Crystal, Space group, Functional, Result
Mg₂TaMoO₆, "P2₁/m, No. 11", r2SCAN+U, Mo quadrupolar coupling magnitude 3.33 MHz; frequency of the uppermost Mo NQR line 0.945 MHz
NaPdAlF₆, "P-31c, No. 163", r²SCAN, Al quadrupolar coupling magnitude 1.07 MHz; frequency of the uppermost Al NQR line 0.322 MHz; main component Vzz of the EFG tensor at F -7.78 ×10²¹ V/m²; electric field gradient asymmetry η at the fluorine nucleus 0.58
LaNiRhZn, "R3m, No. 160", r²SCAN, Ni quadrupolar coupling magnitude 22.7 MHz; frequency of the uppermost Ni NQR line 11.3 MHz; main component Vzz of the EFG tensor at Rh 12.1 ×10²¹ V/m²; electric field gradient asymmetry η at the rhodium nucleus 0.00; main component Vzz of the EFG tensor at Zn 8.87 ×10²¹ V/m²; electric field gradient asymmetry η at the zinc nucleus 0.00
Tl₂CaInCl₅, "Cmc2₁, No. 36", r2SCAN+rVV10, In quadrupolar coupling magnitude 84.6 MHz; frequency of the uppermost In NQR line 13.2 MHz
Mg₂Pt₂Ge, "C2/c, No. 15", r²SCAN, Ge quadrupolar coupling magnitude 31.7 MHz; frequency of the uppermost Ge NQR line 5.18 MHz
LaPd₄Cu, "Cmmm, No. 65", r²SCAN, Cu quadrupolar coupling magnitude 20.9 MHz; frequency of the uppermost Cu NQR line 11.6 MHz
CsCrP₂Se₃S₄, "C2, No. 5", r2SCAN+rVV10, Cr quadrupolar coupling magnitude 0.459 MHz; frequency of the uppermost Cr NQR line 0.234 MHz; main component Vzz of the EFG tensor at P 2.31 ×10²¹ V/m²; electric field gradient asymmetry η at the phosphorus nucleus 0.40
MgGaSn₂, "Cmmm, No. 65", r²SCAN, Ga quadrupolar coupling magnitude 5.51 MHz; frequency of the uppermost Ga NQR line 2.76 MHz; main component Vzz of the EFG tensor at Sn -10.8 ×10²¹ V/m²; electric field gradient asymmetry η at the tin nucleus 0.37
Cs2InSb, Amm2, r2SCAN+rVV10, Sb quadrupolar coupling magnitude 73.5 MHz; frequency of the uppermost Sb NQR line 20.7 MHz
LaCo₂PN, "Cmcm, No. 63", r²SCAN, Co quadrupolar coupling magnitude 35.8 MHz; frequency of the uppermost Co NQR line 7.50 MHz; main component Vzz of the EFG tensor at P -1.71 ×10²¹ V/m²; electric field gradient asymmetry η at the phosphorus nucleus 0.74; main component Vzz of the EFG tensor at N 2.38 ×10²¹ V/m²; electric field gradient asymmetry η at the nitrogen nucleus 0.32
Sr₂NbMoO₆, "C2/m, No. 12", r2SCAN+U, Nb quadrupolar coupling magnitude 6.64 MHz; frequency of the uppermost Nb NQR line 1.07 MHz; main component Vzz of the EFG tensor at Mo -0.84 ×10²¹ V/m²; electric field gradient asymmetry η at the molybdenum nucleus 0.85; Mo quadrupolar coupling magnitude 0.447 MHz; frequency of the uppermost Mo NQR line 0.121 MHz
K₃TiO₃(NH₂), "P-1, No. 2", r²SCAN, N quadrupolar coupling magnitude 2.95 MHz; frequency of the uppermost N NQR line 2.88 MHz
Cs₂KLiTe₂, "Ibam, No. 72", r2SCAN+rVV10, K quadrupolar coupling magnitude 3.13 MHz; frequency of the uppermost K NQR line 1.62 MHz; main component Vzz of the EFG tensor at Li -0.033 ×10²¹ V/m²; electric field gradient asymmetry η at the lithium nucleus 0.19; Li quadrupolar coupling magnitude 0.032 MHz; frequency of the uppermost Li NQR line 0.016 MHz
NiAs-type cobaltous sulfide, -, r²SCAN, S quadrupolar coupling magnitude 3.52 MHz; frequency of the uppermost S NQR line 1.89 MHz
TaRuZn, "Cmcm, No. 63", r²SCAN, Ru quadrupolar coupling magnitude 15.7 MHz; frequency of the uppermost Ru NQR line 4.69 MHz; main component Vzz of the EFG tensor at Zn 9.58 ×10²¹ V/m²; electric field gradient asymmetry η at the zinc nucleus 0.10; Zn quadrupolar coupling magnitude 28.3 MHz; frequency of the uppermost Zn NQR line 8.46 MHz
Mo₂NiRh, "Pmmn, No. 59", r²SCAN, Ni quadrupolar coupling magnitude 3.58 MHz; frequency of the uppermost Ni NQR line 1.80 MHz; main component Vzz of the EFG tensor at Rh 2.32 ×10²¹ V/m²; electric field gradient asymmetry η at the rhodium nucleus 0.00